Calculated properties

[r2SCAN] NiCoO2 (P2_1/m, monoclinic): shear modulus = 89 GPa, Young's modulus = 231 GPa
[r2SCAN+rVV10] Cu2SiTe3 (Cmc2_1, orthorhombic): ΔE_f = -0.08 eV per atom
[r2SCAN] (30-32)-oriented PdPtSi surface (P-62m, hexagonal): work function φ = 4.93 eV
[r2SCAN+rVV10] MgBeC (P4/nmm, tetragonal): shear modulus = 121 GPa, Young's modulus = 284 GPa
[PBEsol] Hf3ZrB4N (Pmmm, orthorhombic): incompressibility = 238 GPa
[r2SCAN] InGeTaO6 (P42nm), temperature: 300: r2SCAN-BTE phonon thermal conductivity at 300 K, maximised over all directions = 13.35 W/mK, isotopically pure average lattice thermal conductivity at 300 K (r2SCAN, BTE) = 13.21 W/mK, four-phonon (4ph) share of scattering among the phonons responsible for heat transport at 300 K from the Peierls–Boltzmann equation in r2SCAN = 3.3 %, phonon mean-free-path at a normalised accumulated thermal conductivity of 0.5 at 300 K (Peierls–Boltzmann equation, r²SCAN) = 63.1 nm, κ_L along a at 300 K (BTE, r2SCAN) = 13.35 W/mK, κ_L along b at 300 K (r2SCAN, phonon BTE) = 13.35 W/mK
[r2SCAN] Tl2Si2O5 (R32): calculated density = 5.73 g/cc, decomposition energy ΔE_d (compound minus competing phases) = 56 meV per atom, E_coh = 5.31 eV per atom
[rev-vdW-DF2] Sn4Ge4SeS7 (Pm): magnetization M = 0.00 μB per atom
[r2SCAN] NaAgIn2S4 (Imma): calculated density = 5.01 g/cc, decomposition energy ΔE_d (compound minus competing phases) = 28 meV per atom, E_coh = 3.38 eV per atom
[r2SCAN+rVV10] (0001)-oriented 2H-NbTe2 surface: work function φ = 5.18 eV
[r2SCAN] CsVWO6 (Cc, monoclinic), spin-restricted: ΔE_f = -2.48 eV per atom
[r2SCAN] Ni3ZnN (Pm-3m): atomic volume = 10.3 Å³/atom
[r2SCAN] MgZn4O5 (I-4, tetragonal): atomic volume = 11.8 Å³/atom
[r2SCAN] half-Heusler ScPtSn: calculated bandgap = 0.00 eV
[r2SCAN+U] Ca2CuNi2V3O12 (P21/c): ΔE_f = -2.30 eV per atom
[G0W0@r2SCAN (with r2SCAN's spin-orbit coupling added)] BaAu2SiTe4 (I222): calculated lowest direct energy gap at the G0W0 level including spin–orbit interaction = 0.89 eV, calculated G₀W₀+SOC gap difference E_g(direct) − E_g(fundamental) = 0.00 eV
[r2SCAN, from the Fermi surface] Cu6Zn6Al (Fmm2, orthorhombic): average plasma frequency = 5.37 eV
[Boltzmann equation in r2SCAN] sillimanite (Al2SiO5) (Pnma), temperature: 600: average lattice thermal conductivity at 600 K (r2SCAN) = 8.6 W/mK, lattice thermal conductivity along the least conductive direction at 600 K (BTE, r2SCAN) = 6.11 W/mK, κ_ph anisotropy ratio (max/min, 600 K, r2SCAN-BTE) = 2.17, ⟨Γ/ω⟩ (phonon BTE, r2SCAN, 600 K) = 2.04 %, r2SCAN BTE coherent share of κ_lat at 600 K = 14.60 %
[r2SCAN] (1 1 0)-oriented antiperovskite Sc3InN surface (Pm-3m, cubic): work function φ = 2.80 eV
[r2SCAN+D4] ScSiTe (P4/nmm, tetragonal): incompressibility = 67 GPa
[r2SCAN+rVV10] K2Sn2O3 (Pmmn): shear modulus = 23 GPa, Young's modulus = 54 GPa
[Ziman's formula (on r2SCAN's electron-phonon coupling, with PBEsol's spin-orbit correction)] ReTcAlB2 (Cmcm, orthorhombic), spin-orbit: if heavy: d ln ρ_e-ph/dT at T = 300 K (r2SCAN, SOC-corrected where applicable) = 0.384 % per K
[r2SCAN+rVV10] CdGe6Te7 (R3): incompressibility = 36 GPa
[phonons alone in PBEsol, at 300 K] Y3As2Se (Immm, orthorhombic): electron mean free path λ (300 K) = 13.2 nm